Calculated properties

We ran r2SCAN+rVV10 on the reaction O-H* + HfCl4 → O-HfCl3* + HCl at a full inhibitor layer of (dimethylamino)trimethylsilane (bound by SiMe3(NMe2) + H* → SiC3H9* + C2H7N; 2.7 per nm²), less one molecule per cell, on amorphous WO3 with 4.1 OH per nm² (a model of tungsten's native oxide) (1.46 nm² cell) (remark: not checked against measurements; from a constrained structure, not a true saddle; one patch of a glass that a learned potential made) and found that its transition-state energy (relative to the separated reactants) is 0.57 eV, its activation barrier (from the adsorbed state) is 1.72 eV and its shift of the transition-state energy by the inhibitor (inhibited less uninhibited surface, each at its best site) is 1.39 eV.
When Pt(cyclo[C(CH2)CHCHCHCH]) adsorbed on Si-terminated PtSi(011) (axes b < a < c) is calculated with rev-vdW-DF2, the net Bader charge on the adsorbate is -1.54 e, the work function change on adsorption (one adsorbate per 1.58 nm²) is -0.61 eV and the highest harmonic wavenumber of the adsorbate is 3133 cm-1.
When Si substituting for Co at the coincidence interface of Si-terminated CoSi2(111) with Ti(0001) (0.86 nm² per antisite atom, 7:12 coincidence of surface unit cells, 10.9° in-plane rotation, strain in Ti of -2.2% and -2.2%) is calculated with PBEsol (remark: the same calculation in r2SCAN missed its lab check; an idealized interface, with no sites tried inside the Ti; the partner has distorted; the fracture surfaces are metastable; the interface was relaxed in a higher electronic state; the conductor would break within itself first), the Rice-Wang change in the work of separation per antisite atom (negative if embrittling) (antisite atom on the Ti fracture surface) is -2.04 eV.
When the gas-phase reaction AlCl2(OCH2CF3) → AlCl2 + OCH2CF3 is calculated with a collision-limit estimate on PBE0-D3(BJ) (remark: not checked against measurements), the log10 of an upper bound on the high-pressure rate constant in s⁻¹ (200 °C) is -30.7, the log10 of an upper bound on the high-pressure rate constant in s⁻¹ (300 °C) is -21.9 and the log10 of an upper bound on the high-pressure rate constant in s⁻¹ (400 °C) is -15.7.
We ran r2SCAN+rVV10 on the reaction SiH3(NiPr2) → SiH3* + NiPr2* (dissociative adsorption) on clean (111) surface of Rh (0.99 nm² surface cell) (remark: not checked against measurements; crowded by its periodic images; other bonds change too; r2SCAN+rVV10's magnetism here may be an artefact) and found that its reaction energy (from the separated reactants to the product) is -3.83 eV.
When the reaction Si-O + H2O → Si-OH + H-O of one molecule with one Si-O bond in low-k organosilicate glass (SiCOH) with a 1:1 CH3:Si ratio (Si22C22O33H66 supercell) (single typical site: bond length 1.63 Å, Si under attack with 3 O and 1 C neighbors, departing O with 2 Si neighbors and a bond angle of 130°) is calculated with PBE0-D3(BJ) on r2SCAN+rVV10 geometries (remark: the same calculation in r2SCAN+rVV10 missed its lab check on reaction energies; the glass is a bond-switching model), the reaction energy (from the free gas and the empty glass, negative if favourable) is 0.12 eV.
We ran HSE06 on r2SCAN geometries on an In atom (neighbours O at 2.11, 2.12, 2.13, 2.13, 2.33 and 2.35 Å; nearest metal Ga at 3.06 Å; 3.94 Å from the defect) at interstitial H (charge 0; as H on metal; nearest metals Zn at 1.6 Å, Zn at 1.7 Å, Zn at 1.9 Å, Zn at 3.2 Å and Zn at 3.2 Å) in In-Ga-Zn oxide (amorphous, 2:1:3 metal atomic ratio) (remark: a learned potential made the glass; the structure isn't a minimum in HSE06; this form is never the stable one in HSE06) and found that its net s spin on the atom (in its PAW sphere) is -0.003 electrons, its net p spin on the atom (in its PAW sphere) is 0.001 electrons and its net d spin on the atom (in its PAW sphere) is 0.004 electrons.
We ran r2SCAN ΔSCF on a Ga atom (with a share of the trapped electrons; neighbours O at 1.82, 1.90 and 1.90 Å; nearest metal Ga at 2.36 Å; 1.72 Å from the defect) at an O vacancy (charge 0; the missing O was bonded to 3 Ga; nearest metals Ga at 1.5 Å, Ga at 1.7 Å, Ga at 2.7 Å, Zn at 3.1 Å and Zn at 3.2 Å) in amorphous Ga-Zn-O with Ga:Zn = 1:1 (remark: not checked against measurements; a learned potential made the glass) and found that its core-level Ga 2p binding-energy shift (relative to its element's mean in the defect-free film) is -0.58 eV.
When TiF4 adsorbed on amorphous HfO2 with 6.7 OH per nm² (coverage 0.84 per nm², intact) is calculated with ωB97M-V//r2SCAN+rVV10 (remark: not checked against measurements; partly dissociated, with a bond stretched by over 18%; one small patch, and a learned potential made the glass; a bond of the surface opens), the adsorption energy (negative if bound) is -2.51 eV.
When B on Se's site in γ-InSe (R3m) (on the 3a site with 3 In neighbours at a mean 2.65 Å) is calculated with DD-RSH-CAM, the distance from the B atom to its nearest neighbour, In (charge 0) is 2.26 Å, the displacement of the B atom from the lattice site (charge 0) is 1.56 Å, the distance from the B atom to its nearest neighbour, In (charge -1) is 2.23 Å and the displacement of the B atom from the lattice site (charge -1) is 1.43 Å.
When an O atom (bonded to 3 In and 1 Zn; 2.72 Å from the defect) at interstitial H (charge -1; as a hydroxyl; nearest metals Zn at 2.4 Å, Zn at 2.5 Å, In at 2.6 Å, In at 2.6 Å and In at 3.1 Å) in amorphous In-Ga-Zn oxide (In:Ga:Zn = 5:1:6) is calculated with HSE06 on r2SCAN geometries (remark: such values missed their lab check; a learned potential made the glass; it may ionize in a larger cell; metals trap two of the electrons, and in HSE06 such forms are almost never as stable as charge +1; includes a lasting rearrangement of the glass), the quadrupole coupling C_Q of ¹⁷O is 2.52 MHz.
When an ordered monolayer of the thiol C6H5F9S (R-SH → RS* + H*, R = 1H,1H,2H,2H-perfluorohexyl, H* on a surface anion) on pristine (0001) face of the α polymorph of Al2O3 (areal density 3.41 nm⁻², 2-molecule supercell) is calculated with r2SCAN+rVV10 on rev-vdW-DF2 geometries (remark: not checked against measurements), the reaction energy per molecule (from the uncoated surface and the gas, negative if favourable) is -2.21 eV.
When an O atom (bonded to 3 In at 2.07 to 2.10 Å) in In-Ga-Zn oxide (amorphous, 2:2:1 metal atomic ratio) (non-defective cell, melt-quench realization 4) is calculated with HSE06 on r2SCAN geometries (remark: such values missed their lab check; a learned potential made the glass), the quadrupole coupling C_Q of ¹⁷O is 3.63 MHz.
When the (5 5 -1)-oriented surface of nickel monoaluminide (Pm-3m) (unreconstructed, vicinal to (110), second most stable step-edge termination (PBEsol, mid-range chemical potentials), lowest-coordinated atom 7-fold Ni, deficit of 0.5 Al atoms per period relative to bulk plus terraces) is calculated with PBEsol (remark: not checked against measurements), the work function is 4.75 eV.
When interstitial C in Mo3Si (Pm-3n) is calculated with r2SCAN, the relaxation volume (216-site supercell) is 10.0 Å³, the distance from the defect atom to the nearest Si atom is 1.74 Å and the Bader charge of the C defect atom is -1.96 e.
We ran rev-vdW-DF2 on Hf3Al2 (P42/mnm) and found that its energy of formation is -0.33 eV/atom.
When the gas-phase dissociative ionization e⁻ + AlH(NMe2)2 → Al(NMe2)2⁺ + H + 2 e⁻ is calculated with ωB97M-V//ωB97X-D3(BJ) (remark: not checked against measurements), the thermochemical threshold energy at 0 K is 9.95 eV.
When the transfer of SiCl2 from adsorbed cyclo[C(CH2CH3)(SiCl2)CHCHCHCH] to the Ni-terminated δ-Ni2Si(100) surface (axes b < a < c) to leave adsorbed ethylcyclopentadienyl is calculated with harmonic transition-state theory on r2SCAN+rVV10//rev-vdW-DF2 (remark: the same calculation in rev-vdW-DF2 missed its lab check on barriers), the log10 of the forward rate constant in s⁻¹ (200 °C) is -1.0, the log10 of the forward rate constant in s⁻¹ (300 °C) is 1.8, the log10 of the forward rate constant in s⁻¹ (400 °C) is 3.7 and the log10 of the backward rate constant in s⁻¹ (300 °C, per site at unit coverages) is -1.6.
We ran r2SCAN on an O atom (bonded to 1 In and 3 Zn; 2.78 Å from the defect) at interstitial H (charge -1; as H on metal; nearest metals Zn at 1.6 Å, Zn at 1.7 Å, In at 2.7 Å, Zn at 2.7 Å and In at 2.8 Å) in amorphous In-Zn oxide (In:Zn = 1:3) (remark: not checked against measurements; a learned potential made the glass; usually not the lowest form at this charge; without the cell's charged background, about 0.2 eV higher per unit of positive charge; with the core hole its sign may differ) and found that its initial-state O 1s binding-energy shift (relative to its element's mean in the defect-free film) is 0.01 eV and its initial-state O 1s binding-energy shift (relative to the same atom without the defect) is -0.15 eV.
We ran PBEsol on polar orthorhombic Hf0.5Zr0.5O2 (space group 29) with cation-site La at 6.25% and compensating O vacancies on 1.56% of the O sublattice ((111)-oriented film at 0% epitaxial strain, biaxial, one Hf15Zr15La2O63 special quasirandom structure, uniform switching through the t-phase) (remark: the same calculation in r2SCAN+rVV10 missed its lab check; the tetragonal structure is distorted; real films switch at far lower fields) and found that its intrinsic coercive field from the path's steepest slope (forward) is 17.2 MV/cm and its intrinsic coercive field from the path's steepest slope (backward) is 11.3 MV/cm.
When a Zn atom (bonded to 4 O; 3.38 Å from the defect) at an O vacancy holding one H (charge +1; as H on metal; the missing O was bonded to 1 In and 2 Ga; nearest metals Ga at 1.7 Å, Ga at 1.9 Å, In at 2.2 Å, Ga at 3.4 Å and In at 3.4 Å) in In-Ga-Zn oxide (amorphous, 1:4:1 metal atomic ratio) is calculated with HSE06 on r2SCAN geometries (remark: such values missed their lab check; a learned potential made the glass), the quadrupole coupling C_Q of ⁶⁷Zn is 24.7 MHz.
We ran r2SCAN on r2SCAN+rVV10 geometries on the 8-cation-layer free-standing (100) slab of NaCl-type MgO (Fm-3m) (cell: 2×2, cell area: 35 Å², NH3 uptake: 1 per face per cell) (remark: not checked against measurements; sensitive to the arrangement of H) and found that its magnitude of the difference between its faces' vacuum levels is 0.00 eV.
When the reaction Si-H + HBr → Si-Br + H2 of one molecule with one Si-H bond in hydrogenated amorphous silicon carbon nitride (SiCN:H) with 39 at.% H (model composition Si36N22C28H54) (at one 1.47 Å bond picked as typical, with the attacked Si bonded to 1 H and 3 N, and the leaving H to 1 Si, at the transition state) is calculated with r2SCAN+rVV10 (remark: the glass is a bond-switching model), the imaginary wavenumber with the rest of the glass held still is 435 cm-1, the distance from the attacked Si to the leaving H is 1.82 Å, the distance from the attacked Si to the molecule's Br is 2.84 Å, the distance from the molecule's Br to the transferred H is 2.08 Å and the distance from the leaving H to the transferred H is 0.83 Å.
We ran HSE06 on r2SCAN geometries on a Zn atom (neighbours O at 1.92, 1.94 and 2.03 Å; nearest metal Zn at 2.84 Å; 1.9 Å from the defect) at an O vacancy (charge +1; the missing O was bonded to 4 Zn; nearest metals Zn at 1.9 Å, Zn at 2.1 Å, Zn at 2.3 Å, Zn at 3.1 Å and In at 3.5 Å) in In-Ga-Zn oxide (amorphous, 1:1:4 metal atomic ratio) (remark: not checked against measurements; a learned potential made the glass; the isotropic part lacks core polarization; this form is never the stable one in HSE06) and found that its isotropic ⁶⁷Zn hyperfine coupling is 175 MHz, its principal ⁶⁷Zn hyperfine value (smallest in size) is 166 MHz, its principal ⁶⁷Zn hyperfine value (middle in size) is 170 MHz and its principal ⁶⁷Zn hyperfine value (largest in size) is 190 MHz.
When gaseous Ta(NtBu)Br3 (name: tribromo(tert-butylimido)tantalum) is calculated with ωB97M-V without VV10//ωB97X-D3(BJ), the dipole moment is 2.18 D.
We ran r2SCAN with a full core hole on an O atom (neighbours Zn at 1.92 Å (which has 4 O), Zn at 1.95 Å (4 O), In at 2.16 Å (5 O), In at 2.60 Å (5 O)) in amorphous InGaZnO4 (cooled at 270 K/ps) (defect-free, quenched sample 4, rearranged to a lower form, 1 eV broadening, energy scale calibrated to ZnO's measured peak) (remark: such values missed their lab check; a learned potential made the glass) and found that its onset of the O K-edge absorption (where the cross-section reaches 0.25 Mb) is 531.43 eV, its centroid of the O K-edge absorption (over 528 to 548 eV) is 538.49 eV, its peak energy of the O K-edge absorption (1st of 3 peaks) is 533.5 eV, its peak energy of the O K-edge absorption (2nd of 3 peaks) is 537.3 eV and its peak energy of the O K-edge absorption (3rd of 3 peaks) is 545.5 eV.
When C6H6 on Si-terminated tetragonal WSi2(112) is calculated with RPBE//rev-vdW-DF2 (remark: the same calculation in rev-vdW-DF2 missed its lab check), the adsorption energy (negative if bound) is 0.11 eV and the formation energy (against CH4(g) and H2(g)) is 7.11 eV.
We ran HSE06 on a Si atom (bonded to 4 Si at 2.35 to 2.38 Å; 9.3 Å into the Si from the interface) in a stack of Si(001)–Si3N4 interface (remark: one small model of the interface) and found that its intrinsic-atomic-orbital (IAO) charge of Si (ground state) is 0.00 e.
We ran B2GP-PLYP-D3(BJ)//ωB97X-D3(BJ) on the gas-phase dissociative ionization e⁻ + TiMe3 → TiMe2⁺ + CH3 + 2 e⁻ (remark: not checked against measurements) and found that its thermochemical threshold energy at 0 K is 9.40 eV.
We ran rev-vdW-DF2//r2SCAN+rVV10 on the reaction La* + Cl* + CH3COOH(g) → La(CH3COO)* + HCl(g) at a top La atom (originally bonded to 8 Cl) on LaCl3(10-10) (1.96 nm² surface cell) (remark: not checked against measurements) and found that its reaction energy of the ligand's uptake is -0.38 eV.
When YRhB4 (Pbam) (structure optimized with r2SCAN, axes chosen so that b > a > c) is calculated with PBEsol, the ballistic conductance per area (across the (111) plane) is 0.289 ×10¹⁵ S/m².
We ran rev-vdW-DF2 on Si in place of one Ru atom 4.2 Å below the Ru/Si-terminated CsCl-type RuSi(110) surface and found that its height of Si above the clean surface's top atoms is -4.06 Å, its displacement of Si from the lattice site is 0.19 Å, its distance from Si to the nearest Si is 2.59 Å, its distance from Si to the nearest Ru is 2.63 Å, its Bader charge of Si is 0.12 e and its largest displacement of a host atom is 0.17 Å.